Computed values

r2SCAN run on the Si vacancy on Si-terminated MnP-type PdSi(100), ideal cut (remark: this method missed its lab check on pure metals' adatoms; another, rearranged cut of this plane is lower; this ideal face wouldn't be stable in equilibrium) finished: energy barrier to migration parallel to [010] = 0.56 eV, hopping barrier along [010] measured from the deepest metastable state on the hop path = 0.43 eV
optB86b-vdW on r2SCAN geometries run on Mo (Im-3m), lithium diffusion via vacancies, on Mo's site, paired with a vacancy of Mo (remark: not checked against measurements) finished: migration barrier in all three dimensions = 1.19 eV, energy of the highest solute–vacancy exchange transition state above the lowest-energy solute–vacancy pair = 0.46 eV, solute–vacancy binding energy (positive = attractive) = -0.02 eV
HSE06 run on monoclinic HfO2 (P21/c), migration of the tungsten interstitial, path: the lowest for long-range travel along one line, charge +2 (remark: a change of spin could lower the barrier; not checked against measurements) finished: migration barrier Em = 3.14 eV
optB86b-vdW on r2SCAN geometries run on N1 Zr1 (Fm-3m), tin diffusion via vacancies, on N's site, paired with a vacancy of N (remark: not checked against measurements; activation energies built on it missed their lab check) finished: migration barrier in all three dimensions = 3.17 eV, energy of the highest solute–vacancy exchange transition state above the lowest-energy solute–vacancy pair = 2.43 eV